{"compound": "CuP10", "space_group": "P-1", "system": "neutral P vacancy, 2i, frac. coords. 0.05 0.32 0.92, μ_P at the P-rich limit", "method": "r2SCAN+rVV10", "formation energy before relaxation [eV]": 2.97, "variation of the total magnetic moment [μB]": 1}
{"compound": "A15 IrCr3", "system": "neutral Cr vacancy, Cr-rich", "method": "DFT-r2SCAN", "formation energy before relaxation [eV]": 2.42, "variation of the total magnetic moment [μB]": 1.1}
{"compound": "RhLaSi2", "space_group": "Cmcm", "system": "neutral Si vacancy, 4c site (0, 0.46, 0.25), under Si-rich conditions", "method": "DFT-r2SCAN", "formation energy before relaxation [eV]": 2.05, "variation of the total magnetic moment [μB]": 0.0}
{"compound": "BiGd3O3", "space_group": "C2/m", "system": "neutral Gd vacancy, 4i, frac. coords. 0.13 0 0.9, μ_Gd at the Gd-rich limit", "method": "DFT-r2SCAN", "formation energy before relaxation [eV]": 5.20}